Calculated properties

HSE06 gives monoclinic Zn6S4SeTe (Cm) a calculated largest gap near EF of 1.939 eV and a calculated E_gap (HOMO-LUMO) of 1.939 eV. r²SCAN gives a neutral missing terbium atom (v_Tb) in rhombohedral RbTbS2 (R-3m) (28-atom cell) a calculated largest gap near EF of 0.766 eV and a calculated E_gap (HOMO-LUMO) of 0.000 eV. HSE06 gives BaSrGeO4 (P21/m) a calculated largest gap near EF of 5.455 eV and a calculated E_gap (HOMO-LUMO) of 5.455 eV. HSE06 predicts that La2GeI2 (R-3m) has a calculated largest gap near EF of 0.710 eV and a calculated E_gap (HOMO-LUMO) of 0.710 eV. HSE06 predicts that selenium on the oxygen site (Se_O) (4-fold site) in orthorhombic Mg2BiPO6 (Cmcm) (1 in 24) has a calculated largest gap near EF of 3.882 eV and a calculated E_gap (HOMO-LUMO) of 3.882 eV. HSE06 gives Ag2CdSnS4 (Pmn21) a calculated largest gap near EF of 1.458 eV and a calculated E_gap (HOMO-LUMO) of 1.458 eV. B3LYP gives trigonal WMoS3Se (P-3m1) a calculated largest gap near EF of 1.524 eV and a calculated E_gap (HOMO-LUMO) of 1.524 eV. Experiment gives undoped BaF2 (Fm-3m) a band gap of 10.59 eV. PBEsol predicts that lutetium on the barium site (Lu_Ba) in frankdicksonite (barium difluoride) (1 in 8) has a calculated largest gap near EF of 5.515 eV and a calculated E_gap (HOMO-LUMO) of 0.303 eV. r2SCAN+D3(BJ)-ATM gives triclinic HgZn6Te7 (P1) a calculated largest gap near EF of 1.366 eV and a calculated E_gap (HOMO-LUMO) of 1.366 eV. HSE06+D3(BJ) predicts that bromine on the sulfur site (Br_S) (site 1 of 4) in orthorhombic ZrTeS4 (Pmn2_1) (1 in 16) has a calculated largest gap near EF of 1.058 eV and a calculated E_gap (HOMO-LUMO) of 0.000 eV. When undoped CuI (F-43m) is measured, the band gap is 2.95 eV (298 K). HSE06+D3(BJ) predicts that tellurium on the iodine site (Te_I) in trigonal copper monoiodide (P-3m1) (1 in 18) (remark: doubtful: the k-mesh, or the interpolation on it, may be too coarse) has a calculated largest gap near EF of 2.137 eV. HSE06 predicts that tetragonal BSi2P (I-42d) has a calculated largest gap near EF of 0.948 eV and a calculated E_gap (HOMO-LUMO) of 0.948 eV. TASK gives tellurium on the bismuth site (Te_Bi) (site 1 of 2) in rhombohedral NaScBi2O6 (R3) (12.5% Te) a calculated largest gap near EF of 1.190 eV and a calculated E_gap (HOMO-LUMO) of 0.000 eV. HSE06 gives indium on the cadmium site (In_Cd) in cubic rubidium trifluorocadmate (1 in 7) a calculated largest gap near EF of 4.836 eV and a calculated E_gap (HOMO-LUMO) of 0.000 eV. HISS gives selenium on the chlorine site (Se_Cl) in monoclinic GdWO4Cl (C2/m) (1 in 4) (remark: doubtful) a calculated largest gap near EF of 2.307 eV. As measured, undoped TiS3 (P21/m) has a band gap of 1.3 eV. HSE06 gives Au substituting for Ti in TiS3 (P21/m) (1 in 8) a calculated largest gap near EF of 0.638 eV, a calculated E_gap (HOMO-LUMO) of 0.467 eV, a total spin moment per cell of 1 μ_B and a largest atomic spin magnetic moment of 0.265 μ_B. Experimentally, undoped CdS (cubic, F-43m) has a band gap of 2.41 eV. B1WC gives iridium on the cadmium site (Ir_Cd) in zinc-blende cadmium monosulfide (F-43m) (1 in 16) a calculated largest gap near EF of 1.109 eV, a calculated E_gap (HOMO-LUMO) of 1.109 eV, a total spin moment per cell of 3 μ_B and a largest atomic spin magnetic moment of 1.796 μ_B. As measured, undoped SiSe2 (phase not stated) has a band gap of 2.4 eV. HSE06 gives lead on the silicon site (Pb_Si) (site 2 of 2) in monoclinic silicon(IV) selenide (P2_1/c) (1 in 8) (remark: doubtful) a calculated largest gap near EF of 1.514 eV. HSE06 gives tungsten on the nickel site (W_Ni) in 2H-barium nickel trioxide (P6_3/mmc) (1 in 6) a calculated largest gap near EF of 2.452 eV, a calculated E_gap (HOMO-LUMO) of 2.452 eV, a total spin moment per cell of 2 μ_B and a largest atomic spin magnetic moment of 0.832 μ_B. PBEsol+SOC gives a neutral missing potassium atom (v_K) in trigonal K2AgCoH6 (P-3m1) (30-atom cell) a calculated largest gap near EF of 1.686 eV and a calculated E_gap (HOMO-LUMO) of 0.000 eV. PBEsol gives tetragonal PrTlMo2O8 (P4/nnc) a calculated largest gap near EF of 2.301 eV. PBE0 predicts that MgCd5ZnTe7 (R3m) has a calculated largest gap near EF of 2.305 eV and a calculated E_gap (HOMO-LUMO) of 2.305 eV. Experiment gives undoped YCuO2 (phase not stated) an optical gap of 3.5 eV. GW (G₀W₀@r2SCAN) gives Si substituting for O in delafossite YCuO2 (R-3m) (12.5% Si) a calculated largest gap near EF of 0.926 eV and a calculated E_gap (HOMO-LUMO) of 0.926 eV. N12 predicts that Mn substituting for Cu in Cu2ZnSiS2Se2 (C2) (1 in 8) (remark: doubtful: the moment doesn't fit the electron count, so bands are partly filled on this k-mesh) has a calculated largest gap near EF of 0.641 eV and a calculated E_gap (HOMO-LUMO) of 0.000 eV. In the lab, undoped GeBi2Te4 (trigonal, R-3m) shows a band gap of 0.19 eV. r²SCAN gives scandium on the germanium site (Sc_Ge) in rhombohedral GeBi2Te4 (R-3m) (1 in 4) a calculated largest gap near EF of 0.925 eV and a calculated E_gap (HOMO-LUMO) of 0.000 eV. When undoped ScCuO2 (phase not stated) is measured, the band gap is 3.5 eV. TASK gives chromium on the scandium site (Cr_Sc) in 2H-ScCuO2 (12.5% Cr) a calculated largest gap near EF of 2.009 eV and a calculated E_gap (HOMO-LUMO) of 2.009 eV. mBEEF predicts that AgCu2PS4 (Pmn21) has a calculated largest gap near EF of 1.714 eV and a calculated E_gap (HOMO-LUMO) of 1.714 eV. HSE06 gives a neutral Y interstitial in Y3Sc3In2N8 (Pm) (32-atom cell) a calculated largest gap near EF of 1.575 eV and a calculated E_gap (HOMO-LUMO) of 0.000 eV. SOGGA gives a neutral Te vacancy (site 2 of 2) in BaSrTe2 (R3m) (28-atom cell) (remark: doubtful: the moment doesn't fit the electron count, so bands are partly filled on this k-mesh) a calculated largest gap near EF of 1.258 eV and a calculated E_gap (HOMO-LUMO) of 0.000 eV. HSE12s predicts that a neutral Ga-on-Al antisite in GaAlSe3 (R3c) (30-atom cell) has a calculated largest gap near EF of 0.863 eV and a calculated E_gap (HOMO-LUMO) of 0.863 eV. HSE06 predicts that cobalt on the aluminum site (Co_Al) in calcium titanate-type magnesium aluminium oxide (1 in 20) has a calculated largest gap near EF of 3.212 eV, a calculated E_gap (HOMO-LUMO) of 3.212 eV, a total spin moment per cell of 4 μ_B and a largest atomic spin magnetic moment of 3.111 μ_B. HSE06 predicts that tetragonal MgMnSe2O8 (I-4m2) has a calculated largest gap near EF of 3.442 eV, a calculated E_gap (HOMO-LUMO) of 3.442 eV and a largest atomic spin magnetic moment of 4.623 μ_B.